DFT results

formula; space group; system; method; remark; result
gaseous InEt3; -; name: triethylindium; ωB97M-V without VV10//ωB97X-D3(BJ); not checked against measurements; mean static electronic polarizability ⟨α⟩ 17.1 Å³
amorphous Al2O3 with 7.2×10¹⁴ OH/cm²; -; "reaction C5H15N2Si* + H* → CH4 + C4H12N2Si* at a full inhibitor layer of tris(dimethylamino)(methyl)silane (bound by SiMe(NMe2)3 + H* → SiC5H15N2* + C2H7N; 1.8 per nm²), 1.11 nm² of surface per supercell"; r²SCAN+rVV10; "one patch of a glass that a learned potential made; the slab has a lower form"; "H–C separation at the saddle point for the bond that forms 1.25 Å; dTS(Si–C) of the bond cleaved in the reaction 2.12 Å; dTS(O–H) of the bond cleaved in the reaction 1.46 Å; lower bound on the saddle-point imaginary frequency 596 1/cm"
Ru(0001) (clean surface); -; "surface Ru atom (bonded to 9 Ru, and to 2 C of the adsorbate; 0.1 Å above the adsorbate-free surface's top heavy atom; one of 2 alike) beside intact adsorbed HfCp2Me2, at a coverage of 0.99/nm²"; r²SCAN ΔSCF on r²SCAN+rVV10 geometries; "its lab check passed, but had no case like this; at best metastable, as a reacted form is lower"; "Ru 3d5/2 core-level binding energy (CLBE, Fermi-level reference, aligned to one measured peak) 279.64 eV; Ru 3d5/2 BE shift from the substrate signal -0.35 eV; initial-state part of BE(Ru 3d5/2) − BE(substrate Ru 3d5/2) -0.36 eV; final-state contribution to the Ru 3d5/2 core-level shift relative to the substrate peak 0.01 eV"
gaseous hexacarbonylmolybdenum (Mo(CO)6); -; "O atom (bonded to C; one of 6 alike), isolated, in vacuum"; r²SCAN+rVV10; -; bonded O–C distance 1.14 Å
RhAl; Pm-3m; N trapped at a vacancy of Rh; r2SCAN; not checked against measurements; "log10 of the vacancy concentration per host atom required to trap 50% of the N at 100 °C -32.7; log10 of the vacancy concentration per host atom required to trap 50% of the N at 400 °C -18.2; log10 of the vacancy concentration per host atom required to trap 50% of the N at 800 °C -11.5"
hexagonal TaSi2; P6222, No. 180; random distribution of Ta on the Si sublattice, 3.2 defects per 100 lattice sites, i.e. 5% of the Si sublattice, static lattice, directionally averaged; LDA + Kubo-Greenwood on PBEsol geometries; not checked against measurements; "residual resistivity ρ0 116 uOhm cm; residual electrical resistivity normalized by defect concentration 37 μΩ cm per % of sites"
wurtzite AlN with Mg on 12.5% of the cation sites and Hf on 12.5% of the cation sites, with the dopants filling adjacent basal planes in turn; -; stress-free, Al36Mg6Hf6N48 cell; r²SCAN+rVV10; -; "volume per cation site 22.38 Å³; c/a 1.613; internal parameter u averaged over the cell 0.3799"
one Pb atom on a free-standing pristine HfS2 monolayer with the octahedral 1T structure; -; -; r²SCAN+rVV10; this method missed its lab check; "binding energy at the global-minimum site with respect to the free atom, positive if bound 1.84 eV; ΔE at the most stable site vs. bulk Pb 1.26 eV"
bare Mo(110) slab; -; "reaction SiMe3Cl → C3H8ClSi* + H* (by C-H scission; SiMe3Cl = chlorotrimethylsilane), 1.12 nm² of surface per supercell"; r²SCAN+rVV10; not checked against measurements; energy change from isolated reactants to adsorbed products, surface annealed -1.75 eV
amorphous ternary oxide containing gallium and zinc in a mole ratio of 1 to 1; -; "Ga atom (neighbours O at 1.81, 1.83, 1.83 and 1.89 Å; nearest metal Zn at 2.81 Å; 6.13 Å from the defect) at an O vacancy holding one H (charge 0; as H on metal; the missing O was bonded to 1 Ga and 2 Zn; nearest metals Zn at 1.5 Å, Zn at 2.1 Å, Ga at 2.7 Å, Ga at 3.0 Å and Ga at 3.4 Å)"; HSE06 on r²SCAN geometries; "a learned potential made the glass; this form is never the stable one in HSE06"; "s-projected atomic spin population (PAW sphere) 0.004 electrons; p component of the local spin magnetization in the PAW sphere 0.004 electrons; d component of the site-projected spin magnetisation (PAW sphere) 0.001 electrons"
amorphous HfO2 with 6.7 OH per nm²; -; PCl3 adsorbed, 1.19 nm² cell; ωB97M-V//r²SCAN+rVV10; "not checked against measurements; one patch of a glass that a learned potential made"; energy change on adsorption of the intact molecule (negative if bound) -0.87 eV
amorphous WO3 with 4.1 × 10¹⁴ OH/cm² (model of W native oxide); -; "MoO2Cl2 adsorbed on a full inhibitor layer of acetic acid (bound by AcOH + OH* → C2H3O2* + H2O; 3.4 per nm²), 1.46 nm² of surface per supercell"; rev-vdW-DF2//r²SCAN+rVV10; "not checked against measurements; one patch of a glass that a learned potential made"; energy change on adsorption of the intact molecule (negative if bound) -0.72 eV
m-HfO2(001)/a-SiO2 heterostructure; -; "Hf atom (bonded to 6 O at 1.90 to 2.64 Å; 2.5 Å from the defect's centre; 0.8 Å into the monoclinic HfO2 from the interface) at an O vacancy (charge +1; spin moment 1 μB; 2.6 Å into the monoclinic HfO2 from the interface) in a stack"; r²SCAN ΔSCF on HSE06 geometries; "atoms' shifts narrowly missed their lab check; one small model of the interface; the mean of any spin-split line; includes a move of the unpaired electrons, which photoemission may not show; the frozen core made Hf's shifts 21% too large in test molecules"; Hf 4f CLS vs. the same atom with the defect absent 0.06 eV
amorphous TiO2 with 4.1×10¹⁴ OH/cm²; -; reaction MoOCl4 → MoOCl3* + Cl*, 1.46 nm² of surface per supercell; r²SCAN+rVV10; "not checked against measurements; one patch of a glass that a learned potential made"; ΔE, separated reactants → adsorbed products -1.61 eV
gaseous Ag(OH)⁻; -; doublet, anion of: hydroxosilver; ωB97X-D3(BJ); -; "Hirshfeld charge of the silver atom -0.44 e; total Hirshfeld charge on the hydroxido ligand -0.56 e; Ag Hirshfeld spin population 0.91; Hirshfeld ρs(OH ligand) 0.09"
neutral Pd atom interacting with a neutral La atom in vacuum; -; lowest state found, referenced to the free atoms; scalar-relativistic ωB97M-V; not checked against measurements; "interaction potential at an internuclear distance of 0.35 Å 9405.6 eV; interaction potential at an internuclear distance of 0.4 Å 6540.1 eV; interaction potential at an internuclear distance of 0.45 Å 4712.9 eV; interaction potential at an internuclear distance of 0.5 Å 3469.9 eV; interaction potential at an internuclear distance of 0.6 Å 1933.1 eV; interaction potential at an internuclear distance of 0.7 Å 1119.3 eV"
gaseous BHI⁻; -; anion of: hydridoiodoboron; ωB97M-V//ωB97X-D3(BJ); -; ground-state spin multiplicity (2S + 1) 1
wurtzite AlN with Er on 33.3% of the cation sites; -; stress-free, one quasi-random Al32Er16N48 cell; LDA; the same calculation in r2SCAN+rVV10 missed its lab check; "optical dielectric constant normal to the c-axis 5.56; high-frequency dielectric constant parallel to the c axis 5.69"
substitutional Cl at the O site in amorphous InGaZnO4; -; EF = CBM, chemical-potential references ½Cl2, ½O2; r2SCAN; "a learned potential made the glass; not checked against measurements"; SD of E_form over sites (charge state +1) 0.60 eV
reaction TiCl4* + SiI3* → TiCl3* + SiClI3* on Si-terminated C49-TiSi2(021) (axes a < c < b); -; -; harmonic transition-state theory on rev-vdW-DF2; "this method missed its lab check on barriers; the surface itself rearranges; an adsorbate has partly split; close to its periodic image, so may depend on the cell's size; DFT didn't follow the whole path"; "log10 of the site-normalized forward rate constant in s⁻¹ at unit coverages, 200 °C 9.0; log10 of the site-normalized forward rate constant in s⁻¹ at unit coverages, 300 °C 9.5; log10 of the site-normalized forward rate constant in s⁻¹ at unit coverages, 400 °C 9.8"
Gd/Nb co-substituted Pca2₁ ZrO2 (Gd on 6.25% of cation sites, Nb on 6.25% of cation sites); -; no applied stress, one SQS realization with cell contents Zr28Gd2Nb2O64; LDA; not checked against measurements; "a 5.221 Å; lattice constant b 5.030 Å; unit-cell edge c 5.044 Å"
aqueous cleavage of the Ga-O bond of [Ga(OH)3-OSi(OH)3]⁻ (a cluster model of a silicate of Ga) by water; -; pure-water hydrolysis, 3 explicit water molecules added; r²SCAN-D4/SMD//B3LYP-D4; "this method missed its lab check; includes the metal's uptake of water; the metal may hold too few waters; forms with a further bridge, which can be much lower, were left out"; "free energy of the pre-reaction complex with respect to the isolated reactants at 25 °C -11.9 kJ mol⁻¹; activation free energy ΔG‡ for breaking the Ga-O bond at 25 °C (referenced to infinitely separated reactants) 55.7 kJ mol⁻¹; ΔG of the product complex vs. separated reactants (25 °C) -0.8 kJ mol⁻¹"
a 6-atom Ti cluster on bare β-Mo2N(001); -; lowest form found, unreacted with the surface; PBEsol; "the same calculation in r2SCAN+rVV10 missed its lab check; rests on an intact structure that is metastable against reacting with the surface"; "energy released per atom when isolated adatoms aggregate into the cluster (positive if exothermic) 0.59 eV; energy required to detach a single atom from the cluster onto the bare surface as an isolated adatom 0.86 eV; formation energy per atom with respect to bulk metal 0.10 eV; energy released per atom on forming the adsorbed cluster from free gas-phase atoms (positive if exothermic) 5.73 eV; energy to split into supported clusters of 4 and 2 atoms 0.85 eV; energy to split into supported clusters of 3 and 3 atoms 1.38 eV"
gadolinium-doped Al0.67Sc0.33N, hexagonal BN-like polymorph with planarity enforced, 2.08% cation-site doping; -; no applied stress, one SQS realization with cell contents Al31Sc16GdN48; r²SCAN+rVV10; -; "average effective coordination number of Al 4.6; mean bond length of aluminum atoms 1.980 Å; average effective coordination number of Sc 4.8; mean bond length of scandium atoms 2.113 Å; average effective coordination number of Gd 4.9; mean bond length of gadolinium atoms 2.243 Å"